First-principles data

- N on O's site with added F near the interface of amorphous SiO2 on amorphous InGaZnO4, 3.0 Å into the amorphous InGaZnO4 from interface 1: HSE06 (remark: one site in one model; its depth differs with its charge; this method missed its lab check) isotropic HFCC (14N) of the atom with the largest spin population, charge state +1 40.6 MHz
- nitrogen substituting for oxygen near the interface of amorphous HfO2 on amorphous InGa3Zn2O8, mixed Hf/In coordination (2 Hf, 1 In), 0.1 Å inside a-InGa3Zn2O8 from interface 1: HSE06 (remark: one site in one model; this method missed its lab check) isotropic HFCC (14N) of the atom with the largest spin population, charge state +4 31.5 MHz
- gallium vacancy in the vicinity of the interface between a pseudomorphic Al0.25Ga0.75N layer and GaN(0001), 3.6 Å into the GaN from interface 1 (Ga-face (0001) GaN against Al0.25Ga0.75N), site bonded to 4 N: HSE06 (remark: one site in one model; this method missed its lab check) isotropic HFCC (14N) of the atom with the largest spin population, charge state -2 38.3 MHz
- near-interface N_O plus H in an a-Al2O3/a-In3GaZn2O8 stack, d_int = 0.1 Å (in a-In3GaZn2O8, from interface #1): HSE06 (remark: one site in one model; the passivant doesn't stay bonded at the defect; this method missed its lab check) isotropic HFCC (14N) of the atom with the largest spin population, charge state +3 33.2 MHz